Simulation summary

With r2SCAN+rVV10, we obtain for the (210) surface plane of K₃SbSe₃ (P2₁3) (Sb termination above K and Se) a specific surface energy of 0.41 J/m^2.
Calculations on the (110) surface of CaLaSb4 (Cmmm) (ending in half a plane of LaSb2 over CaSb2) with r2SCAN+rVV10 yield a specific surface energy of 0.61 J/m^2.
With r²SCAN, we obtain for the (010) surface of La2Sn5 (Cmmm) (ending in Sn over La) a specific surface energy of 0.78 J/m^2.
Calculations on the (101) surface plane of YPtGe (Pnma) (Y₂PtGe termination above Pt) with r²SCAN yield a specific surface energy of 1.18 J/m^2.